{"formula": "GaSe", "case": "2D slab, two layers, parallel, Se over a hollow", "xc": "HSE06@PBE", "calculated smallest direct gap [eV]": 2.252}
{"formula": "WTe2", "case": "2D slab, two layers, turned 180°, Te over W", "xc": "DFT-LDA", "calculated smallest direct gap [eV]": 1.062}
{"formula": "InSe", "case": "2D slab, two layers, parallel, Se over a hollow", "xc": "HSEsol", "calculated smallest direct gap [eV]": 1.749}
{"formula": "MoSe2", "case": "2D slab, two layers, parallel, Se over Se", "xc": "DFT (PBE)", "calculated smallest direct gap [eV]": 1.500}
{"formula": "Bi2SeTe2", "case": "2D slab", "xc": "hybrid DFT (HSE06)", "calculated smallest direct gap [eV]": 1.722}
{"formula": "InGaSSe", "case": "2D slab", "xc": "r2SCAN+D3(BJ)", "calculated smallest direct gap [eV]": 2.421}
{"formula": "MoTe2", "case": "2D slab, two layers, turned 180°, Te over Mo", "xc": "optB88-vdW", "calculated smallest direct gap [eV]": 1.056}
{"formula": "BiSbSe2Te", "case": "2D slab, two layers, turned 180°, Se over Te", "xc": "PBE+D3", "calculated smallest direct gap [eV]": 0.685}